Computed values

We ran HSE on Cu2ZnIn2Se3S2 (No. 8) and found that its calculated VBM–CBM gap is 1.1 eV.

When SrAlInSnO6 (No. 146) ((11-20) in-plane biaxial strain of -1%) is calculated with RS-DDH, the calculated VBM–CBM gap is 5.8 eV.

We ran HLE17 on ScSbGa2O6 (No. 27) and found that its calculated VBM–CBM gap is 3.1 eV.

We ran HSE on VSe (vanadium monoselenide) (No. 194) (-1% uniaxial deformation along [0001]) (remark: not the ground state; doubtful) and found that its calculated VBM–CBM gap is 1.1 eV.

When Co3Rh (No. 221) (using the Ir3Rh cell parameters) is calculated with HSE, the calculated VBM–CBM gap is 0.0 eV.

When Sc4TiO8 (No. 12) ((010) in-plane biaxial strain of -0.75%) is calculated with GGA-PBEsol, the calculated VBM–CBM gap is 2.8 eV.

We ran OFR2 on ZnAl3 (No. 139) and found that its calculated VBM–CBM gap is 0.0 eV.

When Na2HgGeSSe3 (No. 8) is calculated with TM, the calculated VBM–CBM gap is 0.7 eV.

In the lab, PtGe (B31, Pnma) shows a band gap of 0 eV (a metal, no gap). When PtGe (P4/nmm) is calculated with LDA, the calculated VBM–CBM gap is 0.0 eV.

We ran PBE0 on KHS (potassium bisulfide) (No. 107) and found that its calculated VBM–CBM gap is 4.7 eV.

We ran HSEsol+SOC on Ca2Ag3La (P4/mmm) and found that its calculated VBM–CBM gap is 0.0 eV.

We ran r²SCAN+rVV10 on Rh2CuInB (No. 123) and found that its calculated VBM–CBM gap is 0.0 eV.